Simulation summary

Q: What does Boltzmann equation in PET-MAD, on a structure that the potential relaxed and DFT didn't give for BaPtF6 (space group R-3) (temperature: 300)?
A: The mean lattice thermal conductivity κ_L at room temperature (BTE, machine learning potential) is 2.69 W/mK, the lattice thermal conductivity along the most conductive direction at room temperature from the Boltzmann transport equation with a machine-learned potential is 3.79 W/mK, the lowest directional lattice thermal conductivity at room temperature from the Boltzmann transport equation with a machine-learning interatomic potential is 2.15 W/mK, the κ_L anisotropy (max/min) at room temperature from the phonon BTE with an ML potential is 1.77, the average lattice thermal conductivity without isotope scattering at room temperature from the Boltzmann transport equation with a machine-learned interatomic potential is 2.70 W/mK and the mean frequency-normalised phonon linewidth at room temperature from MLIP-based Boltzmann transport is 2.8 %.